DFT results

TaMoS3Se [R3m], neutral Se vacancy, 24-atom cell, from the pure elements by HSE06+D3(BJ) (remark: doubtful: it includes the strain energy of another functional's geometry) → energy of formation 3.78 eV
monoclinic ordered Mg0.4Zn0.6S0.8Te0.2 [Cm, no. 8], neutral Mg-site vacancy (3-fold site), 30-atom cell, μ_i = μ_i(pure element) by N12 (remark: doubtful: it includes the strain energy of another functional's geometry) → energy of formation 3.81 eV
monoclinic Sc6Te3SeS2 [C2/m, no. 12], neutral Sc-on-Te antisite (site 2 of 2), 36-atom cell, μ_i = μ_i(pure element) by r2SCAN+SOC (remark: doubtful: it includes the strain energy of another functional's geometry) → energy of formation 4.96 eV
monoclinic ordered Cd0.5Zn0.5Se0.25Te0.75 [Pm, no. 6], neutral Cd-on-Zn antisite (next to 1 Se and 3 Te), 32-atom cell, μ_i = μ_i(pure element) by BEEF-vdW (remark: doubtful: it includes the strain energy of another functional's geometry) → energy of formation 0.33 eV
orthorhombic Pb2PtCaO6 [Cmmm, no. 65], neutral Pb-site vacancy, 30-atom cell, μ_i = μ_i(pure element) by HSE06 (remark: doubtful: it includes the strain energy of another functional's geometry) → energy of formation 6.52 eV
orthorhombic SrSb2Se4 [Fdd2, no. 43], neutral Sr-site vacancy, 28-atom cell, μ_i = μ_i(pure element) by r2SCAN (remark: doubtful) → energy of formation 5.30 eV
hexagonal W3NbS6Se2 [P-6m2, no. 187], neutral W-site vacancy (site 2 of 2), 36-atom cell, μ_i = μ_i(pure element) by rVV10 → energy of formation 4.85 eV
rhombohedral Ga5Mg [R32, no. 155], neutral Ga-site vacancy (next to 10 Ga and 2 Mg), in the gallium-rich limit, using a cell of 24 atoms by LDA (remark: doubtful: it includes the strain energy of another functional's geometry) → energy of formation 0.33 eV
SrNi3Si2 [P63/mmc], neutral Si vacancy, 36-atom cell, from the pure elements by MS-B86bl (remark: doubtful: it includes the strain energy of another functional's geometry) → energy of formation 2.73 eV
NiAuCu2Zn4 [R-3m], neutral Au vacancy, 32-atom cell, from the pure elements by LDA (remark: doubtful: it includes the strain energy of another functional's geometry) → energy of formation 1.18 eV
cubic IrTa7 [Pm-3, no. 200], neutral Ta-on-Ir antisite, in the iridium-rich limit, using a cell of 32 atoms by SevenNet-l3i5 (machine-learned potential) → energy of formation 2.08 eV
rhombohedral BiCa2Sb [R3m, no. 160], neutral native Bi interstitial, 32-atom cell, μ_i = μ_i(pure element) by HSE06 (remark: doubtful: it includes the strain energy of another functional's geometry) → energy of formation 0.96 eV
rhombohedral InSc6YN8 [R3m, no. 160], neutral N-site vacancy (site 6 of 8), 48-atom cell, μ_i = μ_i(pure element) by PBEsol → energy of formation 1.60 eV
cubic NiRuSc2 [Fm-3m, no. 225], neutral Ni-on-Ru antisite, 32-atom cell, μ_i = μ_i(pure element) by HSE06 (remark: doubtful: it includes the strain energy of another functional's geometry) → energy of formation 0.73 eV
monoclinic TaZr7C4N4 [Pm, no. 6], neutral O interstitial defect, 32-atom cell, μ_i = μ_i(pure element) by r2SCAN → energy of formation -0.49 eV
orthorhombic ordered PbS0.75Se0.25 [Fmm2, no. 42], neutral Se-site vacancy, 32-atom cell, μ_i = μ_i(pure element) by LDA (remark: doubtful: it includes the strain energy of another functional's geometry) → energy of formation 2.47 eV
monoclinic Ge7Si5 [Pm, no. 6], neutral Ge-on-Si antisite (site 1 of 5), in the germanium-rich limit, using a cell of 24 atoms by HSE06 (remark: doubtful: it includes the strain energy of another functional's geometry) → energy of formation 0.01 eV
tetragonal AlAu2Y3 [P4/mmm, no. 123], neutral Al-on-Au antisite, 24-atom cell, μ_i = μ_i(pure element) by r2SCAN+SOC (remark: doubtful: it includes the strain energy of another functional's geometry) → energy of formation 1.12 eV
monoclinic AuCsI4O12 [C2, no. 5], neutral I-site vacancy (site 1 of 2), 36-atom cell, μ_i = μ_i(pure element) by LDA (remark: doubtful: it includes the strain energy of another functional's geometry) → energy of formation 3.88 eV
K3AuSe2 [R-3c], neutral Se-on-Au antisite, 24-atom cell, from the pure elements by AM05 (remark: doubtful: it includes the strain energy of another functional's geometry) → energy of formation 0.82 eV
orthorhombic Pt2Co4MoTa [Amm2, no. 38], neutral Mo-on-Ta antisite, 32-atom cell, μ_i = μ_i(pure element) by PBEsol → energy of formation 1.18 eV
CaTi2IrO8 [Cmmm], neutral O vacancy (next to 2 Ti), 24-atom cell, from the pure elements by HSE06 (remark: doubtful: it includes the strain energy of another functional's geometry) → energy of formation -0.04 eV
orthorhombic CoIr2W [Amm2, no. 38], neutral Co-on-Ir antisite (site 2 of 3), 32-atom cell, μ_i = μ_i(pure element) by r2SCAN (remark: doubtful) → energy of formation 0.81 eV
monoclinic In2Na2GeSe6 [Cc, no. 9], neutral Na-on-In antisite (site 2 of 2), 44-atom cell, μ_i = μ_i(pure element) by BEEF-vdW (remark: doubtful: it includes the strain energy of another functional's geometry) → energy of formation 1.76 eV